Computed values

According to PBEsol ΔSCF on r²SCAN+rVV10 geometries, a surface Zn atom (bonded to 3 O, and to O of the adsorbate; 1.7 Å below the adsorbate-free surface's top heavy atom) beside intact adsorbed RuO4 on clean surface of InGaZnO4 in the amorphous phase (coverage 0.86 × 10¹⁴ cm⁻²) (remark: its lab check passed, but had no case like this; one small patch, and a learned potential made the glass; its calibration, in a metal, may not carry over) has an EB(Zn 2p3/2) (adsorbate-free surface E_vac = 0, calibrated to one experimental line) of 1027.56 eV.
According to ωB97M-V//r²SCAN+rVV10, MnCp2 adsorbed on α-cristobalite SiO2(101) with 4.9 single silanols per nm² (molecular adsorbate, areal density 0.61 nm⁻²) (remark: the same calculation in r2SCAN+rVV10 missed its lab check) has an adsorption energy, defined as E(adsorbate/surface) − E(surface) − E(free adsorbate) of -0.89 eV.